DFT results

Within PBE+D3(BJ), La₂Cl₃I₃ [Amm2] (+0.75% uniaxial strain parallel to [100]) is found to have a length of lattice vector a of 9.521 Å, a unit-cell edge length b of 4.299 Å, a unit-cell edge length c of 12.34 Å, a density of 5.031 g/cm^3, a nearest-neighbor distance averaged over all atoms of 3.023 Å and a shortest center-to-vertex distance in the I coordination polyhedron of 3.259 Å. BaSrMn₄O₈ [Immm] was studied in PBE+U, where its length of lattice vector a equals 3.947 Å, its unit-cell edge length b equals 8.782 Å and its unit-cell edge length c equals 11.64 Å. Within LDA, SnSiGe₂ [P3m1] (-3% uniaxial strain parallel to [112̄0]) is found to have a length of lattice vector a of 4.080 Å, a unit-cell edge length c of 6.768 Å, a density of 5.073 g/cm^3, a nearest-neighbor distance averaged over all atoms of 2.441 Å, a shortest center-to-vertex distance in the Si coordination polyhedron of 2.394 Å and a distance from silicon to the furthest atom in its first coordination sphere of 2.528 Å. Within r²SCAN, K₂CuSb [Cmcm] is found to have a length of lattice vector a of 10.55 Å, a unit-cell edge length b of 7.896 Å, a unit-cell edge length c of 6.242 Å, a density of 3.367 g/cm^3, a nearest-neighbor distance averaged over all atoms of 3.017 Å and a shortest center-to-vertex distance in the Sb coordination polyhedron of 2.501 Å.